r²SCAN gives Ga$_2$Ir$_3$La$_3$ (Cmcm) a heat of formation of -0.80 eV per atom.
GGA-PBEsol gives a neutral vacancy on the In sublattice (site 1 of 2) in BiIn$_4$Ag$_{15}$ (P4/mmm) (40-atom cell) a density of electronic states g(E) within roughly 0.4 eV on either side of the Fermi level of 0.304 states/eV per atom.
r²SCAN predicts that a neutral Fe-on-Pt antisite defect in NiPt$_2$Fe (P4/mmm) (32-atom cell) has an average outward breathing displacement of the defect's nearest neighbours of -0.034 angstrom and a maximum atomic displacement in the host lattice of 0.048 angstrom.
WC gives Bi$_2$In$_6$Au (P2/m) a density of electronic states g(E) within roughly 0.2 eV on either side of the Fermi level of 0.453 states/eV per atom.
rMS-RPBEl predicts that a (110) slab of OsAcRb$_2$O$_6$ (Fm$\bar{3}$m) (12.3 Å film) (remark: doubtful: it includes the strain energy of another functional's geometry) has a surface energy σ of 0.62 J/m^2.
HSE gives a neutral vacancy on the K sublattice in Ag$_2$KSbSe$_4$ (I$\bar{4}$2m) (32-atom cell) (remark: doubtful: the result may have an error that comes from the set-up or the analysis) a calculated maximum bandgap in the neighbourhood of the Fermi energy of 0.842 eV.
SCAN predicts that a neutral Al self-interstitial in AlTi$_2$N (R3m) (28-atom cell) (remark: doubtful: the cell, or its vacuum, may be too small for this result) has a density of electronic states g(E) within roughly 0.4 eV on either side of the Fermi level of 0.366 states/eV per atom.
GGA-PBEsol predicts that Rh$_2$FeTi$_3$ (P4/mmm) has a K$_0$ of 209 GPa.
r²SCAN predicts that Bi substituting for Se in TlAuSe (C2/m) (1 in 12) has a substitution energy E$_{sub}$ of 1.51 eV.
r²SCAN predicts that a (101) slab of Pd$_4$Si (about 9 Å thick) has a density of electronic states g(E) within roughly 0.2 eV on either side of the Fermi level of 0.402 states/eV per atom.
GGA-PBEsol predicts that Ti$_2$Zr$_2$Si$_3$GeTe$_4$ (Fmm2) has a heat of formation of -0.77 eV per atom.
SOGGA predicts that a (001) slab of SnZnY$_2$ (P2$_1$/m) (7.9 Å film) has a workfunction of 2.70 eV.
GGA-PBEsol gives Zn2SeTe (Cm) a harmonic average of the effective mass of holes over crystal directions of 0.196 m_0, a polycrystalline shear modulus in the Voigt-Reuss-Hill approximation of 26.21 GPa, a VRH-averaged elastic modulus E of 68.14 GPa, a polycrystalline Poisson's ratio ν (Hill average) of 0.300 and a longitudinal sound speed in the polycrystalline material of 4.049 km s⁻¹.
HSE predicts that a (10-10) film of MgLaCu2 (about 8 Å thick, with Ag for the outermost Cu) has a workfunction of 3.23 eV.
LDA gives the (100) surface of TiRh5Zn2 (I4/mmm) (9.8 Å film) a workfunction of 4.86 eV.
GGA-PBEsol predicts that a neutral Mn-on-Co antisite defect in Ni$_2$CoFe$_4$Mn (P2/m) (32-atom cell, from the pure elements) (remark: doubtful) has a formation energy E$_f$ of 0.01 eV.